Computed values

r2SCAN run on STa4 (P4/nmm) finished: net magnetic moment = 0.00 μB/atom
r2SCAN+rVV10 run on (0001)-oriented Ba2I2NaP surface (P-3m1) finished: semilocal ionisation energy = 2.86 eV, semilocal electron affinity = 1.17 eV
r2SCAN run on N43Zr32 (C2/m) finished: density = 5.72 g/cm³, energy above competing phases = 37 meV/atom, cohesive energy = 6.94 eV/atom, states at Fermi level = 0.11 per eV per atom
HSE06 run on VSbO3 (Pnma) finished: computed least direct gap = 1.58 eV
r2SCAN run on Cu3Au-type CdPt3 finished: formation energy = -0.24 eV/atom
PET-OMat corrected by r2SCAN+U, by classical dynamics run on NiO2Zn (R-3m) (remark: an upper limit) finished: log10 of O's tracer diffusion coefficient (or its upper limit) at 1200 K with 2% of its sites empty, in dynamics under a potential corrected by DFT = -8.45 cm²/s, log ionic conductivity of O (or its upper limit) at 1200 K with 2% of its sites empty = -2.97 log₁₀ of S/cm
r2SCAN run on CdZnSeS (Pca21) finished: shear modulus = 23 GPa, Young's modulus = 60 GPa
r2SCAN+rVV10 run on Ba3Se5V (I4/mcm) finished: shear modulus = 16 GPa, Young's modulus = 42 GPa
r2SCAN run on Bi4CaO13Si3 (P63) finished: formation energy = -2.29 eV/atom
HSE06 run on Ca2Si (Fm-3m) finished: computed least direct gap = 1.06 eV; vs observed: Ca2Si (Pnma): band gap = 0.9 eV (298 K)
r2SCAN+rVV10 run on KMg2InO4 (P2/m) finished: volume = 11.7 Å³/atom
r2SCAN run on CoPt2 (I41/amd) finished: density = 17.53 g/cm³, energy above competing phases = 26 meV/atom, cohesive energy = 5.49 eV/atom
r2SCAN run on (103)-oriented SiTc2V2 surface (I4/mmm) finished: work function = 4.25 eV
r2SCAN run on Ca3CdO4 (Cmmm) finished: density = 4.55 g/cm³, energy above competing phases = 1 meV/atom, cohesive energy = 5.07 eV/atom
r2SCAN run on N9Zr7 (Immm) finished: formation energy = -1.74 eV/atom
r2SCAN run on Al4MgN4 (R-3m) finished: volume = 11.0 Å³/atom